First-principles data

When Ba2TlInSb2 (space group Cm) is calculated with HISS+SOC (remark: doubtful: it includes the strain energy of another functional's geometry), the BaTlSb–BaInSb mixing energy (P63mc endmembers as reference) is 0.632 meV/atom.